Simulation summary

amorphous Ga-Zn-O with Ga:Zn = 5:1, O atom (bonded to 3 Ga and 1 Zn; to 2 Ga and 1 Zn without the defect; 2.32 Å from the defect) at interstitial H (charge +1; as a hydroxyl; nearest metals Ga at 2.3 Å, Ga at 2.4 Å, Ga at 2.5 Å, Ga at 2.5 Å and Ga at 3.1 Å) | DFT-r2SCAN (remark: such values missed their lab check; a learned potential made the glass; the sign means little, as η is near 1) | C_Q (e²qQ/h) of ¹⁷O: -2.30 MHz | electric-field-gradient (EFG) asymmetry η: 0.98